HgCd (P6/mmm) | r2SCAN+rVV10 | density ρ 10.71 g/cm³ | E_compound − E_competing phases 48 meV atom⁻¹ | cohesive energy per atom 1.00 eV atom⁻¹ | N(E_F) 0.30 per eV per atom